Computed values

Crystal & Space group & Theory & CBM effective mass [m0] \\
\hline
Ra2TlTaO6 & Fm-3m & DFT (PBEsol) & 0.34 \\